Computed values

one-shot HSE06 on r²SCAN+rVV10 orbitals and geometries run on a free-standing (001) film of 8 cation layers cut from tetragonal (P42/nmc) Hf0.5Zr0.5O2, indexed on a 3.6 × 3.6 × 5.2 Å cell, Hf and Zr in alternate planes, bare (remark: this method missed its lab check; the k-mesh can miss a band edge) finished: depth of the bulk valence band maximum below the average of the two surface vacuum levels = 8.97 eV
r²SCAN+rVV10 run on a free-standing (111) film of 4 cation layers cut from cubic (fluorite, Fm-3m) CeO2, bare (remark: the same calculation in HSE06 missed its lab check; the k-mesh can miss a band edge) finished: depth of the bulk valence band maximum below the average of the two surface vacuum levels = 6.67 eV
r²SCAN+rVV10 run on unsupported (100) nanosheet of 5 cation layers taken from the Pbcn polymorph of TiO2 (isostructural with α-PbO2), indices in the a, b, c = 4.5, 5.5, 4.9 Å setting, adsorbate-free (remark: not checked against measurements; the k-mesh can miss a band edge) finished: mean ionization potential (IP) of the top and bottom surfaces = 8.12 eV, electron affinity χ (two-surface average) = 5.21 eV, calculated band gap E_g (counting any surface states) = 2.91 eV
r²SCAN+rVV10 run on t-ZrO2 (001) slab in vacuum (P42/nmc, 6 cation layers), NH3 adsorbed on both surfaces at 2 per 26 Å² each, indexed to lattice parameters 3.6, 3.6 and 5.2 Å (remark: not checked against measurements; it may have no barrier to the lower form; sensitive to the arrangement of H; only metastable; the k-mesh can miss a band edge) finished: mean ionization potential (IP) of the top and bottom surfaces = 4.46 eV
one-shot HSE06 on r²SCAN+rVV10 orbitals and geometries run on unsupported (110) nanosheet of 4 cation layers taken from the Pbcn polymorph of GeO2 (isostructural with α-PbO2), indices in the a, b, c = 4.3, 5.3, 4.8 Å setting, adsorbate-free (remark: not checked against measurements; the k-mesh can miss a band edge) finished: mean ionization potential (IP) of the top and bottom surfaces = 8.86 eV, electron affinity χ (two-surface average) = 5.24 eV, calculated band gap E_g (counting any surface states) = 3.63 eV
r²SCAN+rVV10 run on a free-standing (101) film of 8 cation layers cut from polar orthorhombic (Pca21) HfO2, polar axis c, with 1 H2O taken up on each face per 36 Å² cell (remark: the same calculation in HSE06 missed its lab check; it may have no barrier to the lower form; sensitive to the arrangement of H; only metastable; the k-mesh can miss a band edge) finished: E_vac − E_VBM(bulk) at the positive polar surface = 5.88 eV, IP (bulk VBM, P⁻ surface) = 8.14 eV
one-shot HSE06 on r²SCAN+rVV10 orbitals and geometries run on (110)-cut slab of B1-MgO (Fm-3m) with 10 cationic layers and vacuum on both sides, pristine surfaces, ε_biaxial = -2% (remark: not checked against measurements; the k-mesh can miss a band edge) finished: mean ionization potential (IP) of the top and bottom surfaces = 5.58 eV, electron affinity χ (two-surface average) = 2.02 eV, calculated band gap E_g (counting any surface states) = 3.56 eV
r²SCAN+rVV10 run on free-standing (0001) film of 8 cation layers cut from layered hexagonal (P63/mmc) AlN, indices in the a, b, c = 3.3, 3.3, 4.1 Å setting, adsorbate-free (remark: the same calculation in HSE06 missed its lab check; the k-mesh can miss a band edge) finished: depth of the bulk valence band maximum below the average of the two surface vacuum levels = 5.03 eV
r²SCAN+rVV10 run on a free-standing (101) film of 6 cation layers cut from tetragonal (P42/nmc) HfO2, indexed on a 3.6 × 3.6 × 5.2 Å cell, bare, doped with 1 Nb for Hf and 1 N for O per 45 Å² cell, dopants in the middle layers (remark: not checked against measurements; the doped film is only metastable; the k-mesh can miss a band edge) finished: ionization energy (IE) on the side with the higher vacuum energy = 7.16 eV, ionisation energy I measured to the lower of the slab's two vacuum levels = 7.12 eV, χ (face with higher E_vac) = 3.38 eV, χ (surface with lower E_vac) = 3.35 eV, calculated band gap E_g (counting any surface states) = 3.77 eV
r²SCAN+rVV10 run on substrate-free film of 4 cation layers cut parallel to (10-10) from a wurtzite-type GaN crystal (P63mc), clean slab (remark: not checked against measurements; the k-mesh can miss a band edge) finished: mean ionization potential (IP) of the top and bottom surfaces = 5.89 eV, electron affinity χ (two-surface average) = 3.99 eV, calculated band gap E_g (counting any surface states) = 1.90 eV
r²SCAN+rVV10 run on a free-standing (0001) film of 8 cation layers cut from α (corundum, R-3c) Al2O3, indexed on a 4.8 × 4.8 × 13.0 Å cell, with 1 H2O taken up on each face per 20 Å² cell (remark: the same calculation in HSE06 missed its lab check; sensitive to the arrangement of H; the k-mesh can miss a band edge) finished: depth of the bulk valence band maximum below the average of the two surface vacuum levels = 7.81 eV